Simulation summary

At the rev-vdW-DF2 level, an ordered monolayer of the phosphonic acid C18H39O3P (R-PO(OH)2 → RPO3H* + H*, R = octadecyl, H* on a surface anion) on clean monoclinic ZrO2(-111) (remark: this kind of calculation missed its lab check; at one density or more, a proton has passed between the heads, so the equation gives their average form; at one density or more, protons moved, so the layer isn't quite the equation's product) shows an optimal packing density in terms of energy per molecule, comparing 2.25 and 4.51 of 2.25 molecules/nm². At the rev-vdW-DF2 level, an ordered monolayer of the thiol C18H38S (R-SH → RS* + H*, R = octadecyl, H* on a surface anion) on clean monoclinic HfO2(-111) (remark: this kind of calculation missed its lab check; at one density or more, protons moved, so the layer isn't quite the equation's product) shows an optimal packing density in terms of energy per molecule, comparing 2.29 and 4.58 of 2.29 molecules/nm². At the rev-vdW-DF2 level, an ordered monolayer of the carboxylic acid C3H6O2 (R-COOH → RCOO* + ½ H2, R = ethyl) on bare W(110) surface (remark: this kind of calculation missed its lab check; at one density or more, a carboxylate has bent over, and binds through its carbon too) shows an optimal packing density among 3.54, 4.04 and 4.72 (lowest energy per molecule) of 4.72 molecules/nm². At the optB88-vdW on rev-vdW-DF2 geometries level, an ordered monolayer of the thiol C4H10S (R-SH → RS* + ½ H2, R = butyl) on bare (100)-oriented TiN surface (remark: this kind of calculation missed its lab check) shows an optimal packing density among 3.2, 3.74 and 4.48 (lowest energy per molecule) of 3.20 molecules/nm². According to BEEF-vdW on rev-vdW-DF2 geometries, an ordered monolayer of the alcohol C18H38O (R-OH → RO* + H*, R = octadecyl, H* on a surface anion) on clean monoclinic WO3(001) (remark: this kind of calculation missed its lab check; at one density or more, protons moved, so the layer isn't quite the equation's product) has an optimal packing density in terms of energy per molecule, comparing 1.84 and 3.69 of 3.69 molecules/nm². According to r²SCAN+rVV10 on rev-vdW-DF2 geometries, an ordered monolayer of the carboxylic acid C3H6O2 (R-COOH → RCOO* + H*, R = ethyl, H* on a surface anion) on bare Cu2O(111) (remark: this kind of calculation missed its lab check; a non-stoichiometric surface may be more stable; at one density or more, not every molecule is bonded to the surface; at one density or more, protons moved, so the layer isn't quite the equation's product; at one density or more, includes a rearrangement of the surface) has an optimal packing density in terms of energy per molecule, comparing 3.23 and 4.84 of 3.23 molecules/nm². According to optB88-vdW on rev-vdW-DF2 geometries, an ordered monolayer of the phosphonic acid C2H7O3P (R-PO(OH)2 → RPO3H* + ½ H2, R = ethyl) on bare Cu(111) surface (remark: this kind of calculation missed its lab check) has an optimal packing density among 3.64, 4.55 and 5.21 (lowest energy per molecule) of 4.55 molecules/nm². At the rev-vdW-DF2 level, an ordered monolayer of the phosphonic acid C11H25O4P (R-PO(OH)2 → RPO3H* + ½ H2, R = 11-hydroxyundecyl) on bare Co(0001) surface (remark: this kind of calculation missed its lab check) shows an optimal packing density among 3.17, 3.81 and 4.76 (lowest energy per molecule) of 4.76 molecules/nm².